Computed values

Formula & Symmetry & Theory & Result & experiment \\
\hline
KFeHBP$_{2}$O$_{9}$ & P$\bar{1}$, No. 2 & r2SCAN+U shifted to the HSE06 gap & static refractive index n(0) 1.66; electronic dielectric constant 2.76; index of refraction at 589 nm 1.69; Δn (long-wavelength limit) 0.042; birefringence at 589 nm 0.050; Abbe number 32 & - \\
RbSb(PO$_{4}$)$_{2}$ & P$\bar{3}$, No. 147 & r2SCAN shifted to the HSE06 gap & static refractive index n(0) 1.61; electronic dielectric constant 2.60; index of refraction at 589 nm 1.63; Δn (long-wavelength limit) 0.048; birefringence at 589 nm 0.054; Abbe number 55 & - \\
Li$_{2}$Mn(HPO$_{4}$)(PO$_{4}$) & P2$_{1}$, No. 4 & r2SCAN+U shifted to the HSE06 gap & static refractive index n(0) 1.72; electronic dielectric constant 2.95; index of refraction at 589 nm 1.76; Δn (long-wavelength limit) 0.066; birefringence at 589 nm 0.075; Abbe number 23 & - \\
GaAlF6 & R-3 & r2SCAN shifted to the HSE06 gap & static refractive index n(0) 1.41; electronic dielectric constant 1.99; index of refraction at 589 nm 1.42; Δn (long-wavelength limit) 0.001; birefringence at 589 nm 0.001; Abbe number 120 & - \\
CsSn & I4$_{1}$/acd, No. 142 & r2SCAN shifted to the HSE06 gap & static refractive index n(0) 2.99; electronic dielectric constant 8.94; index of refraction at 589 nm 3.92; Δn (long-wavelength limit) 0.007; birefringence at 589 nm 0.063; direct-transition absorption onset at α = 1 × 10⁴ cm⁻¹ 1.30 eV & - \\
KBe$_{2}$PH$_{2}$ & Cmcm, No. 63 & r2SCAN shifted to the HSE06 gap & static refractive index n(0) 2.06; electronic dielectric constant 4.25; index of refraction at 589 nm 2.14; Δn (long-wavelength limit) 0.100; birefringence at 589 nm 0.122; Abbe number 18 & - \\
Na$_{2}$Ga$_{2}$GeSe$_{6}$ & Fdd2, No. 43 & r2SCAN+rVV10 shifted to the HSE06 gap & static refractive index n(0) 2.34; electronic dielectric constant 5.46; index of refraction at 589 nm 2.49; Δn (long-wavelength limit) 0.025; birefringence at 589 nm 0.028; Abbe number 11 & - \\
potassium magnesium trichloride & P4/mbm, No. 127 & r2SCAN shifted to the HSE06 gap & static refractive index n(0) 1.67; electronic dielectric constant 2.78; index of refraction at 589 nm 1.69; Δn (long-wavelength limit) 0.003; birefringence at 589 nm 0.003; Abbe number 50 & - \\
K$_{2}$PCl$_{5}$ & I4mm, No. 107 & r2SCAN+rVV10 shifted to the HSE06 gap & static refractive index n(0) 1.86; electronic dielectric constant 3.45; index of refraction at 589 nm 1.92; Δn (long-wavelength limit) 0.218; birefringence at 589 nm 0.265; Abbe number 18 & - \\
SrNi2(AsO4)2·2H2O & C2/m & r2SCAN+U shifted to the HSE06 gap & static refractive index n(0) 1.76; electronic dielectric constant 3.11; index of refraction at 589 nm 1.78; Δn (long-wavelength limit) 0.034; birefringence at 589 nm 0.035; Abbe number 50 & - \\
C$_{14}$H$_{10}$MnN$_{6}$O$_{4}$ & Cc, No. 9 & r2SCAN+rVV10 shifted to the HSE06 gap & static refractive index n(0) 1.67; electronic dielectric constant 2.80; index of refraction at 589 nm 1.71; Δn (long-wavelength limit) 0.129; birefringence at 589 nm 0.139; Abbe number 30 & - \\
HfTiO4 & P21212 & r2SCAN shifted to the HSE06 gap & static refractive index n(0) 2.22; electronic dielectric constant 4.92; index of refraction at 589 nm 2.28; Δn (long-wavelength limit) 0.086; birefringence at 589 nm 0.103; Abbe number 25 & HfTiO4 (orthorhombic, Pbcn): refractive index = 2.08 (film, at 550 nm, as deposited, XPS Hf:Ti 0.48:0.52) \\
reidite (zirconium orthosilicate) & I4$_{1}$/a, No. 88 & r2SCAN shifted to the HSE06 gap & static refractive index n(0) 1.97; electronic dielectric constant 3.88; index of refraction at 589 nm 2.00; Δn (long-wavelength limit) 0.017; birefringence at 589 nm 0.019; Abbe number 51 & ZrSiO4 (phase not stated): electronic permittivity = 3.8 (refractive index squared); ZrSiO4 (zircon): refractive index = 1.923 (at 589 nm, 293 K, birefringent crystal); ZrSiO4 (zircon, I41/amd): size of the birefringence = 0.055 (at 589 nm) \\
ZnMnSnF6 & P-31c & r2SCAN+U shifted to the HSE06 gap & static refractive index n(0) 1.66; electronic dielectric constant 2.74; index of refraction at 589 nm 1.69; Δn (long-wavelength limit) 0.002; birefringence at 589 nm 0.001; Abbe number 30 & - \\
NaCu$_{2}$VSe$_{4}$ & P$\bar{4}$2m, No. 111 & r2SCAN+rVV10 shifted to the HSE06 gap & static refractive index n(0) 2.45; electronic dielectric constant 6.00; index of refraction at 589 nm 2.91; Δn (long-wavelength limit) 0.308; birefringence at 589 nm 0.543; direct-transition absorption onset at α = 1 × 10⁴ cm⁻¹ 2.25 eV & - \\
Ag$_{2}$MgCr$_{2}$O$_{8}$ & Amm2, No. 38 & r2SCAN shifted to the HSE06 gap & static refractive index n(0) 2.32; electronic dielectric constant 5.37; index of refraction at 589 nm 2.57; Δn (long-wavelength limit) 0.182; birefringence at 589 nm 0.279; direct-transition absorption onset at α = 1 × 10⁴ cm⁻¹ 2.52 eV & - \\